Simulation summary

interface between Nb3Rh and SiGe(110) | r2SCAN | interface energy: -0.19 J/m²